Simulation summary

Task: estimate the PBE0-D3(BJ) result for the gas-phase reaction SiH3(SiCl3) → SiH3 + SiCl3.
Answer: Si-Si distance to the leaving ligand in the reactant 2.329 Å, total Wiberg-Mayer bond order to the leaving ligand 0.91, relaxed force constant of the bond that breaks 176 N/m, Bader charge on the leaving ligand in the reactant -0.51 e and electronic dissociation energy to unrelaxed fragments 321 kJ/mol

Q: What does PBE0-D3(BJ) give for the gas-phase reaction Si(SiH3)F3 → SiF3 + SiH3?
A: The Si-Si distance to the leaving ligand in the reactant is 2.328 Å, the total Wiberg-Mayer bond order to the leaving ligand is 0.92, the relaxed force constant of the bond that breaks is 181 N/m, the Bader charge on the leaving ligand in the reactant is 0.52 e and the electronic dissociation energy to unrelaxed fragments is 344 kJ/mol.

Q: What does PBE0-D3(BJ) give for the gas-phase reaction Si(SiMe3)(NMe2)3 → Si(NMe2)3 + SiMe3?
A: The Si-Si distance to the leaving ligand in the reactant is 2.360 Å, the total Wiberg-Mayer bond order to the leaving ligand is 0.85, the relaxed force constant of the bond that breaks is 162 N/m and the electronic dissociation energy to unrelaxed fragments is 327 kJ/mol.

Task: estimate the PBE0-D3(BJ) result for the gas-phase reaction Si2Cl6 → SiCl3 + SiCl3.
Answer: Si-Si distance to the leaving ligand in the reactant 2.329 Å, total Wiberg-Mayer bond order to the leaving ligand 0.79, relaxed force constant of the bond that breaks 182 N/m, Bader charge on the leaving ligand in the reactant 0.00 e and electronic dissociation energy to unrelaxed fragments 314 kJ/mol

Task: estimate the PBE0-D3(BJ) result for the gas-phase reaction Si(SiMe3)4 → Si(SiMe3)3 + SiMe3.
Answer: Si-Si distance to the leaving ligand in the reactant 2.345 Å, total Wiberg-Mayer bond order to the leaving ligand 0.93, relaxed force constant of the bond that breaks 160 N/m, Bader charge on the leaving ligand in the reactant 0.04 e and electronic dissociation energy to unrelaxed fragments 327 kJ/mol